Computed values

TaNbS [P2_1/m], 2 + 2 superlattice
functional: r2SCAN+D3(BJ)
average distance from Ta to its 4 nearest neighbors: 2.646 Å
average distance from Nb to its 4 nearest neighbors: 2.652 Å